DFT results

PBE+D3 predicts that a 2D sheet of CaCdI4 [P2/m] (1 layer) has an electron affinity of 3.85 eV. PBE0@PBE gives the (110) hafnium silicate surface [F-43m] (5.8 Å film) an electron affinity of 3.58 eV. LDA gives the (11-20) wurtzite aluminum phosphide surface (7.7 Å film) an electron affinity of 4.23 eV. HSE06@PBE predicts that the (11-20) surface of MgZnTe2 [P3m1] (6.6 Å film) has an electron affinity of 3.03 eV.